{"formula": "model SiOCH: methylated a-SiO₂, 2.8 Si-CH₃ nm⁻², 1.4 OH nm⁻²", "case": "reaction O-[C3H9Si]* + AlCl3 → O-AlCl2* + [C3H9Si]Cl at a full inhibitor layer of (dimethylamino)trimethylsilane (bound by SiMe3(NMe2) + H* → SiC3H9* + C2H7N; 0.7 per nm²), 1.45 nm² slab cell, gas phase at 10 Pa", "xc": "transition-state theory on optB88-vdW//r2SCAN+rVV10", "remark": "not checked against measurements; one patch of a glass that a learned potential made; the slab may have a lower form; with estimated vibrations", "log10 of the site-normalized net reaction rate in s⁻¹ at 150 °C, with competing channels neglected": -2.5, "log10 of the site-normalized net reaction rate in s⁻¹ at 250 °C, with competing channels neglected": -1.9, "log10 of the site-normalized net reaction rate in s⁻¹ at 350 °C, with competing channels neglected": -1.7}
{"formula": "amorphous InGaZnO₄ film surface with an areal OH density of 6.9/nm²", "case": "reaction [C4H9S]* + Ru(tmm)(CO)3 → [C4H9S]Ru(tmm)(CO)2* + CO (Ru(tmm)(CO)3 = tricarbonyl(trimethylenemethane)ruthenium) at a full inhibitor layer of butanethiol (bound by BuSH + OH* → C4H9S* + H2O; 5.2 per nm²), 1.16 nm² slab cell, gas phase at 10 Pa", "xc": "transition-state theory on HSE06-D3(BJ)//r2SCAN+rVV10", "remark": "not checked against measurements; a higher saddle may lie on the way; from a constrained structure, not a true saddle; one patch of a glass that a learned potential made; the slab has a lower form; with estimated vibrations", "log10 of the site-normalized net reaction rate in s⁻¹ at 150 °C, with competing channels neglected": -33.3, "log10 of the site-normalized net reaction rate in s⁻¹ at 250 °C, with competing channels neglected": -27.1, "log10 of the site-normalized net reaction rate in s⁻¹ at 350 °C, with competing channels neglected": -22.8}
{"formula": "bare Cu(111)", "case": "reaction [C4H10O3P]* + HfCp(NMe2)3 → NMe2* + [C4H10O3P]Hf(C5H5)(NMe2)2* (HfCp(NMe2)3 = (cyclopentadienyl)tris(dimethylamido)hafnium) at a full inhibitor layer of butylphosphonic acid (bound by BuPO3H2 → PC4H10O3* + ½ H2; 5.4 per nm²), 1.48 nm² cell, gas at 10 Pa", "xc": "transition-state theory on r2SCAN+rVV10", "remark": "not checked against measurements; a higher saddle may lie on the way; a product has no bond to the surface, and might desorb; a surface atom is drawn up, over an unknown barrier; an inhibitor lifts off the surface, over an unknown barrier; from a constrained structure, not a true saddle; the product can fall back, so it assumes a further step that takes 1 s; the true top may be higher; with estimated vibrations", "log10 of the site-normalized net reaction rate in s⁻¹ at 150 °C, with competing channels neglected": -23.1, "log10 of the site-normalized net reaction rate in s⁻¹ at 250 °C, with competing channels neglected": -21.7, "log10 of the site-normalized net reaction rate in s⁻¹ at 350 °C, with competing channels neglected": -20.7}
{"formula": "amorphous Si₂N₂O substrate exposing 1.7 NH₂, 3.4 OH and 3.4 NH sites per square nanometer", "case": "reaction N-H* + BCl3 → N-BCl2* + HCl, 1.18 nm² slab cell, gas phase at 10 Pa", "xc": "transition-state theory on ωB97M-V//r2SCAN+rVV10", "remark": "r2SCAN+rVV10 missed its lab check on sticking probabilities; includes a surface proton's move; its edge-sharing tetrahedra may be unusually reactive; one patch of a glass that a learned potential made; the adsorbed by-product has given its proton to another atom; the slab has a lower form; with estimated vibrations", "log10 of the site-normalized net reaction rate in s⁻¹ at 150 °C, with competing channels neglected": 4.2, "log10 of the site-normalized net reaction rate in s⁻¹ at 250 °C, with competing channels neglected": 4.3, "log10 of the site-normalized net reaction rate in s⁻¹ at 350 °C, with competing channels neglected": 4.3, "log10 of the site-normalized net reaction rate in s⁻¹ at 450 °C, with competing channels neglected": 4.1}
{"formula": "pristine Mo(110)", "case": "reaction C6H9* + H2 → hexyne + H* at a full inhibitor layer of 3-hexyne (bound by hexyne → C6H9* + ½ H2; 3.3 per nm²), 1.54 nm² slab cell, gas phase at 10 Pa", "xc": "transition-state theory on optB88-vdW//r2SCAN+rVV10", "remark": "r2SCAN+rVV10 missed its lab check on layers' densities and losses; a lower path may exist; the loss may only thin the layer; the reference surface relaxed to a lower form; the saddle covers only part of the step; the saddle may be that of another motion; the top comes before the co-reactant splits", "log10 of the site-normalized net reaction rate in s⁻¹ at 150 °C, with competing channels neglected": -11.7, "log10 of the site-normalized net reaction rate in s⁻¹ at 250 °C, with competing channels neglected": -7.4, "log10 of the site-normalized net reaction rate in s⁻¹ at 350 °C, with competing channels neglected": -4.7, "log10 of the site-normalized net reaction rate in s⁻¹ at 450 °C, with competing channels neglected": -2.8}
{"formula": "amorphous HfO₂ film surface with an areal OH density of 6.7/nm²", "case": "reaction [C11H19O2]* + HfCp(NMe2)3 → NMe2* + [C11H19O2]Hf(C5H5)(NMe2)2* (HfCp(NMe2)3 = (cyclopentadienyl)tris(dimethylamido)hafnium) at a full inhibitor layer of 2,2,6,6-tetramethyl-3,5-heptanedione (enol) (bound by Hthd + OH* → C11H19O2* + H2O; 1.7 per nm²), 1.19 nm² slab cell, gas phase at 10 Pa", "xc": "transition-state theory on ωB97M-V//r2SCAN+rVV10", "remark": "not checked against measurements; from a constrained structure, not a true saddle; one patch of a glass that a learned potential made; the final products' energy is unknown; with estimated vibrations", "log10 of the site-normalized net reaction rate in s⁻¹ at 150 °C, with competing channels neglected": -48.0, "log10 of the site-normalized net reaction rate in s⁻¹ at 250 °C, with competing channels neglected": -40.2, "log10 of the site-normalized net reaction rate in s⁻¹ at 350 °C, with competing channels neglected": -34.9}
{"formula": "amorphous Al₂O₃ film surface with an areal OH density of 7.2/nm²", "case": "reaction OctPO3H2 → C8H18O3P* + H* (by O-H scission; OctPO3H2 = octylphosphonic acid), 2.22 nm² slab cell, gas phase at 10 Pa", "xc": "transition-state theory on r2SCAN+rVV10", "remark": "this method missed its lab check on sticking probabilities; includes a surface proton's move; one patch of a glass that a learned potential made; other bonds change too; the product can fall back, so it assumes a further step that takes 1 s; the slab has a lower form", "log10 of the site-normalized net reaction rate in s⁻¹ at 150 °C, with competing channels neglected": -2.3, "log10 of the site-normalized net reaction rate in s⁻¹ at 250 °C, with competing channels neglected": -1.7, "log10 of the site-normalized net reaction rate in s⁻¹ at 350 °C, with competing channels neglected": -1.3, "log10 of the site-normalized net reaction rate in s⁻¹ at 450 °C, with competing channels neglected": -1.0}
{"formula": "pristine W(110)", "case": "reaction Ru(tmm)(CO)3 → C7H5O3Ru* + H* (by C-H scission; Ru(tmm)(CO)3 = tricarbonyl(trimethylenemethane)ruthenium) at a full inhibitor layer of acetic acid (bound by AcOH → C2H3O2* + ½ H2; 7.4 per nm²), less one molecule per cell,, 1.48 nm² slab cell, gas phase at 10 Pa", "xc": "transition-state theory on optB88-vdW//r2SCAN+rVV10", "remark": "not checked against measurements; a lower path may exist; assumes that the H is carried off; with estimated vibrations", "log10 of the site-normalized net reaction rate in s⁻¹ at 150 °C, with competing channels neglected": -34.1, "log10 of the site-normalized net reaction rate in s⁻¹ at 250 °C, with competing channels neglected": -28.3, "log10 of the site-normalized net reaction rate in s⁻¹ at 350 °C, with competing channels neglected": -24.3}
{"formula": "amorphous Si₃N₄ surface with 4.3 NH₂ nm⁻² and 4.3 NH nm⁻²", "case": "reaction [C5H7O2]* + HfCp(NMe2)3 → NMe2* + [C5H7O2]Hf(C5H5)(NMe2)2 (HfCp(NMe2)3 = (cyclopentadienyl)tris(dimethylamido)hafnium) at a full inhibitor layer of acetylacetone (enol) (bound by Hacac + NH2* → C5H7O2* + NH3; 3.4 per nm²), 1.16 nm² slab cell, gas phase at 10 Pa", "xc": "transition-state theory on HSE06-D3(BJ)//r2SCAN+rVV10", "remark": "not checked against measurements; a structure isn't fully relaxed; from a constrained structure, not a true saddle; its edge-sharing tetrahedra may be unusually reactive; one patch of a glass that a learned potential made; other bonds change too; the final products' energy is unknown; the slab has a lower form; with estimated vibrations", "log10 of the site-normalized net reaction rate in s⁻¹ at 150 °C, with competing channels neglected": -62.4, "log10 of the site-normalized net reaction rate in s⁻¹ at 250 °C, with competing channels neglected": -51.3, "log10 of the site-normalized net reaction rate in s⁻¹ at 350 °C, with competing channels neglected": -43.7}
{"formula": "bare TiN(100)", "case": "reaction MoCl5 → MoCl4* + Cl* at a full inhibitor layer of HCOOH (bound by HCOOH → CHO2* + ½ H2; 5.6 per nm²), 1.78 nm² cell, gas at 10 Pa", "xc": "transition-state theory on r2SCAN+rVV10", "remark": "not checked against measurements; a product has no bond to the surface, and might desorb; each molecule is taken to wait as the bound ion; no saddle was found; the adsorbed precursor is ionized, so this holds only at about one per cell; the product can fall back, so it assumes a further step that takes 1 s; the products lie above the transition state; with estimated vibrations", "log10 of the site-normalized net reaction rate in s⁻¹ at 250 °C, with competing channels neglected": -18.5, "log10 of the site-normalized net reaction rate in s⁻¹ at 400 °C, with competing channels neglected": -16.8, "log10 of the site-normalized net reaction rate in s⁻¹ at 550 °C, with competing channels neglected": -16.5}
{"formula": "pristine Ru(0001)", "case": "reaction [CHO2]* + Hf(NMe2)4 → NMe2* + [CHO2]Hf(NMe2)3* (Hf(NMe2)4 = tetrakis(dimethylamido)hafnium) at a full inhibitor layer of HCOOH (bound by HCOOH → CHO2* + ½ H2; 7.6 per nm²), 1.57 nm² slab cell, gas phase at 10 Pa", "xc": "transition-state theory on optB88-vdW//r2SCAN+rVV10", "remark": "not checked against measurements; an inhibitor lifts off the surface, over an unknown barrier; includes a rearrangement of the surface; with estimated vibrations", "log10 of the site-normalized net reaction rate in s⁻¹ at 150 °C, with competing channels neglected": -19.9, "log10 of the site-normalized net reaction rate in s⁻¹ at 250 °C, with competing channels neglected": -17.4, "log10 of the site-normalized net reaction rate in s⁻¹ at 350 °C, with competing channels neglected": -15.7}
{"formula": "amorphous WO3 with 4.1 OH per nm² (a model of tungsten's native oxide)", "case": "reaction O-H* + HfCl4 → O-HfCl3* + HCl at a full inhibitor layer of (dimethylamino)trimethylsilane (bound by SiMe3(NMe2) + H* → SiC3H9* + C2H7N; 2.7 per nm²), 1.46 nm² cell, gas at 10 Pa", "xc": "transition-state theory on r2SCAN+rVV10", "remark": "not checked against measurements; from a constrained structure, not a true saddle; one patch of a glass that a learned potential made; the true top may be higher; with estimated vibrations", "log10 of the site-normalized net reaction rate in s⁻¹ at 150 °C, with competing channels neglected": -15.2, "log10 of the site-normalized net reaction rate in s⁻¹ at 250 °C, with competing channels neglected": -12.4, "log10 of the site-normalized net reaction rate in s⁻¹ at 350 °C, with competing channels neglected": -10.6}
{"formula": "amorphous TiO₂ film surface with an areal OH density of 4.1/nm²", "case": "reaction C4H12NOSi* + H2 → C4H13NOSi + H* at a full inhibitor layer of bis(dimethylamino)dimethylsilane (bound by SiMe2(NMe2)2 + H* → SiC4H12N* + C2H7N; 2.0 per nm²), 1.46 nm² slab cell, gas phase at 10 Pa", "xc": "transition-state theory on HSE06-D3(BJ)//r2SCAN+rVV10", "remark": "r2SCAN+rVV10 missed its lab check on layers' densities and losses; one patch of a glass that a learned potential made; the loss may only thin the layer", "log10 of the site-normalized net reaction rate in s⁻¹ at 150 °C, with competing channels neglected": -21.0, "log10 of the site-normalized net reaction rate in s⁻¹ at 250 °C, with competing channels neglected": -15.2, "log10 of the site-normalized net reaction rate in s⁻¹ at 350 °C, with competing channels neglected": -11.4, "log10 of the site-normalized net reaction rate in s⁻¹ at 450 °C, with competing channels neglected": -9.1}
{"formula": "pristine Co(0001)", "case": "reaction HfCl4 → HfCl3* + Cl* at a full inhibitor layer of ethanol (bound by EtOH → C2H5O* + ½ H2; 5.4 per nm²), less one molecule per cell,, 1.47 nm² slab cell, gas phase at 10 Pa", "xc": "transition-state theory on optB88-vdW//r2SCAN+rVV10", "remark": "not checked against measurements; from a constrained structure, not a true saddle; the inhibitors move aside, over an unknown barrier; the product can fall back, so it assumes a further step that takes 1 s; the reference layer relaxed to a lower form; the top may be a constrained point on the way into the layer; with estimated vibrations", "log10 of the site-normalized net reaction rate in s⁻¹ at 150 °C, with competing channels neglected": -0.8, "log10 of the site-normalized net reaction rate in s⁻¹ at 250 °C, with competing channels neglected": -0.5, "log10 of the site-normalized net reaction rate in s⁻¹ at 350 °C, with competing channels neglected": -1.2}
{"formula": "bare TiSi₂(001) in the C54 phase", "case": "reaction [C6H6N]* + Hf(NMe2)4 → NMe2* + [C6H6N]Hf(NMe2)3 (Hf(NMe2)4 = tetrakis(dimethylamido)hafnium) at a full inhibitor layer of aniline (bound by aniline → C6H6N* + H*; 4.5 per nm²), 1.57 nm² slab cell, gas phase at 10 Pa", "xc": "transition-state theory on optB88-vdW//r2SCAN+rVV10", "remark": "not checked against measurements; a surface atom is drawn up, over an unknown barrier; an inhibitor lifts off the surface, over an unknown barrier; from a constrained structure, not a true saddle; the final products' energy is unknown; the slab has a lower form; with estimated vibrations", "log10 of the site-normalized net reaction rate in s⁻¹ at 150 °C, with competing channels neglected": -49.5, "log10 of the site-normalized net reaction rate in s⁻¹ at 250 °C, with competing channels neglected": -41.4, "log10 of the site-normalized net reaction rate in s⁻¹ at 350 °C, with competing channels neglected": -35.9}